Rb2Hg2ThI6 (C2/m); r2SCAN+rVV10; mean energy of the filled thorium 5f states measured from the valence band edge: -1.51 eV; per-atom electron population of the occupied I(5p) states: 5.4; mean energy of the filled iodine 5p states measured from the valence band edge: -1.93 eV